First-principles data

## LiIr2AgO6 (space group R3), neutral Ir vacancy (site 1 of 2), 40-atom cell
r²SCAN results
density of states within about 0.4 eV of the Fermi level: 0.583 states/eV per atom

## Ge6STe5 (space group P1), As_Te (site 4 of 5), 1 in every 10 substituted
DFT-LDA results
remark: doubtful: it includes the strain energy of another functional's geometry
substitution energy: 0.51 eV

## intermetallic Co2Sn3 (0001) surface (space group P6_3/mmc), t_film = 12.6 Å
optB88-vdW results
density of states within about 0.2 eV of the Fermi level: 0.708 states/eV per atom

## β-strontium carbodiimide (11-20) surface (space group R-3m), t_film = 7.9 Å
GGA-PBEsol results
ionization potential: 4.14 eV

## indium tin iodide InSnI3 (space group R-3), Vac_Sn^0, 30-atom supercell, elemental reference states
PET-OMAD-S (machine-learned potential) results
formation energy: 0.85 eV

## intermetallic HfNb2Mo (space group F-43m), Sc_Hf, 1 in every 8 substituted
HSE results
density of states within about 0.4 eV of the Fermi level: 1.172 states/eV per atom

## intermetallic LaAg2Sn2 (space group I4/mmm), Vac_Sn^0, 25 atoms/cell
r²SCAN results
mean outward shift of the defect site's first shell of neighbours: -0.392 Å
largest shift of a host atom: 0.672 Å

## platinum (311) surface, t_film = 4.7 Å
DFT-LDA results
remark: doubtful: it includes the strain energy of another functional's geometry
surface energy: 2.24 J/m2
lab value: Pt (Fm-3m): mean surface energy 2.28 J/m² (polycrystal)

## intermetallic La3Ag2NiGa3 (space group P-62m)
GGA-PBEsol results
formation energy: -0.48 eV/atom

## rubidium tetrachloroaurate(III) (space group C2/c), Cd_Au, 1 in every 6 substituted
GGA-PBEsol results
net spin moment of the cell: 1 μB
largest spin moment on one atom: 0.176 μB

## BeCN2 (110) surface (space group I-42d), t_film = 13.6 Å
r2SCAN+D4 results
remark: doubtful: it includes the strain energy of another functional's geometry
surface energy: 0.44 J/m2

## strontium manganese nickel germanide SrMnNiGe2 (space group I-4m2), (100) surface, t_film = 8.3 Å
GGA-PBEsol results
work function: 3.82 eV

## indium gallium aluminum nitride In4GaAl3N8 (space group P3m1), Sn_Al (site 3 of 3), 1 in every 9 substituted
HSE results
remark: doubtful: it includes the strain energy of another functional's geometry
substitution energy: 3.90 eV

## CuAl2-type dichromium boride, O_B, x_O = 12.5%
PBEsol+DMFT results
largest lasting moment of a d shell in the paramagnet: 0.286 μB
largest instantaneous moment of a d shell: 1.970 μB

## intermetallic TiVWFe9 (space group R3m)
MS-B86bl results
remark: doubtful
density of states within about 0.4 eV of the Fermi level: 1.051 states/eV per atom
spin polarisation near the Fermi level: -36.19 %
largest spin moment on one atom: 1.352 μB

## B3N2As (space group I-4m2), (100) surface, 4.2 Å film
HLE16 results
remark: doubtful
work function: 6.01 eV